Task: estimate the LDA on r²SCAN+rVV10 geometries result for an isolated slab with 5 metal-atom layers built from bulk P21/c ZrO2 in the (-111) orientation (H2O adsorbed on both faces, 2 per 44 Å² on each) (remark: not checked against measurements).
Answer: energy relative to the bulk monoclinic (P21/c) phase and free H2O at 0 K 32.1 meV per cation

Task: estimate the LDA on r²SCAN+rVV10 geometries result for an isolated slab with 8 metal-atom layers built from bulk P21/c HfO2 in the (110) orientation (H2O adsorbed on both faces, 2 per 38 Å² on each) (remark: not checked against measurements).
Answer: energy relative to the bulk monoclinic (P21/c) phase and free H2O at 0 K 11.5 meV per cation

Q: What does HSE06 on r²SCAN+rVV10 geometries give for a vacuum-separated Hf0.5Zr0.5O2 (100) slab containing 6 cation planes and constructed from the non-centrosymmetric orthorhombic structure (space group Pca2_1) (polar axis along c, alternating Hf and Zr planes, 1 H2O adsorbed per 26 Å² surface cell on each side) (remark: not checked against measurements)?
A: The energy relative to the bulk monoclinic (P21/c) phase and free H2O at 0 K is 170.0 meV per cation and the energy of the crystal that it was cut from relative to the bulk monoclinic (P21/c) phase is 66.5 meV per cation.